First-principles data

crystal & system & theory & remark & infrared intensity (per cell, field normal to the surface) [km/mol] \\
\hline
amorphous SiO$_2$ surface with 4.1 OH groups per nm² & band of the bend of OH bonded to Si (mixed with the Si-O stretch of OH bonded to Si; motion of the slab's own bonds; the highest in wavenumber of 3 such; 2 modes per cell) at the reacting site before the step O-H* + O-Si(nPr)Cl2* → (O)2Si(nPr)Cl* + HCl (earlier: Si(nPr)Cl3 binds at O-H and loses Cl as HCl), lateral cell size 1.5 nm² & rev-vdW-DF2 & not checked against measurements; one small patch, and a learned potential made the glass & 40 \\